Simulation summary

Sc6Ni16Si7 [Fm-3m]
functional: r²SCAN
remark: the magnetic order is undecided
magnetic moment: 0.03 μB per atom

ScSbSe2 [R-3m]
functional: r2SCAN+rVV10
magnetic moment: 0.00 μB per atom

pyrochlore bismuth tin oxide [Fd-3m]
functional: HSE06
magnetic moment: 0.00 μB per atom

BaRuB [P4/nmm]
functional: vdW-DF3-opt2
magnetic moment: 0.16 μB per atom

Bi2Sc3Se [Fddd]
functional: r²SCAN
magnetic moment: 0.00 μB per atom

AgNdO2 [R-3m]
functional: r²SCAN
remark: 4f moments left out
magnetic moment: 0.00 μB per atom

CsCl-type CaPd [Pm-3m]
functional: r²SCAN
magnetic moment: 0.00 μB per atom

Mn3NaCl8 [C2/m]
functional: r2SCAN+rVV10
remark: the magnetic order is undecided
magnetic moment: 0.49 μB per atom

MnLi2SiS4 [I-4]
functional: r²SCAN
magnetic moment: 0.00 μB per atom

Zn2Ti3O [P4132]
functional: r2SCAN+rVV10
remark: the magnetic order is undecided
magnetic moment: 0.24 μB per atom

Sc3Mg2Tc [P-3m1]
functional: revTPSS
magnetic moment: 0.00 μB per atom

CaGe(PO4)2 [C2/c]
functional: r²SCAN
magnetic moment: 0.00 μB per atom

Cu8GeS6 [Pna21]
functional: r²SCAN
magnetic moment: 0.00 μB per atom

Cr3Ta2Si [P63/mmc]
functional: r2SCAN+rVV10
magnetic moment: 0.00 μB per atom

Mn2LaRaO6 [P4/mmm]
functional: r2SCAN+U
magnetic moment: 0.70 μB per atom

Cd3Cu [P42/mnm]
functional: r²SCAN
magnetic moment: 0.00 μB per atom